Simulation summary

## Sn2HfGeAs4 [Cm]
r2SCAN results
volume: 29.1 Å3/atom